Simulation summary

At the rev-vdW-DF2 level, the elementary step SiF2* → SiF* + F* on O-covered Mo(110) with 10.7 preadsorbed O atoms per nm² (1.12 nm² surface supercell) (remark: not checked against measurements; the layer rearranges into a higher form than its reference, and a lower one may exist; the layer has a lower arrangement that the search missed) shows a surface reaction energy ΔE, each adsorbate in its own cell of -0.33 eV. According to rev-vdW-DF2 on r2SCAN+rVV10 geometries, the reaction Si-O + HCl → Si-Cl + H-O of one molecule with one Si-O bond in phosphosilicate glass (PSG) with P:Si = 1:8 (Si32P4O74 model) (minimum from a search over such bonds) (remark: the same calculation in r2SCAN+rVV10 missed its lab check on reaction energies; the glass is a bond-switching model) has an E(product) − E(empty glass) − E(free molecule) of -0.18 eV. At the r2SCAN+rVV10 level, the etch step (*N)SiF3 + H2O(g) + H2O(g) → *NH + H2O(g) + SiF3(OH)(g) (H2O breaking the last Si-N back bond, with a second H2O as the proton's relay; once the site has reacted with 2 HF; the site also has a dative bond) on NH2/NH-terminated β-Si3N4(0001) (6.0 and 6.0 nm⁻², respectively) (surface unit cell of 1.50 nm²) (remark: not checked against measurements; other bonds change too; the reference surface relaxed to a lower form) shows an E_rxn, isolated reactants to isolated products of -0.22 eV. According to rev-vdW-DF2//r2SCAN+rVV10, the reaction O-H* + Mo(NMe2)4 → O-Mo(NMe2)3* + HNMe2 (Mo(NMe2)4 = tetrakis(dimethylamido)molybdenum) on hydroxylated m-ZrO2(-111) slab carrying 4.5 bridging OH per nm² (1.33 nm² surface unit cell) (remark: not checked against measurements) has a ΔE, separated reactants → separated products of -1.19 eV and an overall reaction energy, separated reactants to separated products (annealed surface) of -1.41 eV. At the RPBE//rev-vdW-DF2 level, *CH3NH2 → *CH3 + *NH2 on the Si-terminated (10-12) facet of TaSi2 (remark: not checked against measurements) shows a surface reaction energy ΔE, each adsorbate in its own cell of -1.01 eV. According to rev-vdW-DF2, the reaction of the adsorbed tetramethylethylenediamine complex Ni(tmeda)Cl2 with adsorbed AlI2 to yield the adsorbates Ni(tmeda)Cl and AlClI2 on NiAl(110) terminated by aluminum and nickel (tmeda: tetramethylethylenediamine) (remark: this method puts whole depositions too far uphill; a pose with a barely broken bond is lower) has a surface reaction energy ΔE, each adsorbate in its own cell of -1.24 eV. According to r2SCAN+rVV10//rev-vdW-DF2, SiHN(CH3)2* dissociation into N(CH3)2* + SiH* on the silicon-terminated (210) surface of HfSi (b < c < a setting) (remark: not checked against measurements) has a surface reaction energy ΔE, each adsorbate in its own cell of 0.79 eV. According to rev-vdW-DF2 on r2SCAN+rVV10 geometries, the reaction In-O + H2O → In-OH + H-O of one molecule with one In-O bond in amorphous phase of InGaZnO4 (at one 2.1 Å bond picked for a low product, with the attacked In bonded to 5 O, and the leaving O to 2 In and 2 Zn at angles of 101°, 119° and 128° to the bond) (remark: the same calculation in r2SCAN+rVV10 missed its lab check on reaction energies; a learned potential made the glass; other bonds change too; the search is unsure in glasses with a metal; the molecule falls apart with no barrier; the attacked bond doesn't fully break) has an E(product) − E(empty glass) − E(free molecule) of -0.43 eV.